Calculated properties

Compound, Symmetry, Case, Method, Remark, Result
NiSrBO4, Ccc2, -, PBE+U, -, ΔHf -2.34 eV per atom
Ge5Si9, R3m, +1.5% biaxial strain in the (10-10) plane, MACE-MPA-0 (machine-learned potential), -, energy difference ΔE with respect to the unstrained lattice 4.764 meV per atom; mean in-plane normal stress in the tension-positive convention 2.341 GPa
MoK3I6, Fm-3m, -, DFT (r2SCAN), -, atomic volume 45.3 Å³ per atom
WMoP2Br2, P-6m2, -, LAK, doubtful: it includes the strain energy of another functional's geometry, ΔHf 0.15 eV per atom